ScAl₃N₄ (No. 38), (010) plane strained biaxially by +2% by GLLB-SC => calculated minimum vertical band gap 5.533 eV
Ti4Ta4CrMo (P-1), -2.4% biaxial strain in the (001) plane by PBEsol => volume per atom 15.8 Å3/atom
MgCaO₂ (No. 160), pressure: 4 GPa by AM05 => lowest ω_opt(Γ) (< 0 if imaginary) 104.7 1/cm, average electronic part of the relative permittivity 3.265, orientationally averaged refractive index in the long-wavelength limit 1.807, birefringence (ne − no) -0.046
β-platinum(II) iodide by PBEsol (remark: doubtful: differences from other cells or methods may come from unequal k-meshes, smearings or other settings) => average electronic part of the relative permittivity 11.79
ScHgZnAl (No. 216) by PBEsol => enthalpy of formation -0.28 eV atom⁻¹
CaRuCu₂ (No. 160) by HSE06 => lowest ω_opt(Γ) (< 0 if imaginary) 84.57 1/cm
β-strontium bromide by GLLB-SC => calculated band gap Eg 7.48 eV
NaBa₄AuC₂O₁₀ (No. 121), pressure: 12 GPa by HSE06 => volume per atom 13.4 Å3/atom